Calculated properties

Calculations on an O vacancy with one extra F atom near the interface between (001)-oriented bixbyite In2O3 and an amorphous Al2O3 overlayer (0.1 Å from interface 1 on the amorphous Al2O3 side) with hybrid DFT (HSE06) (remark: one site in one model; a nearby site is lower; a lower state of another sort isn't counted; a lower structure may be missing; not checked against measurements) yield a binding energy (positive if bound) relative to interstitial F 5.2 Å into the amorphous Al2O3 (Fermi level at the VBM of bixbyite In2O3) of 1.75 eV.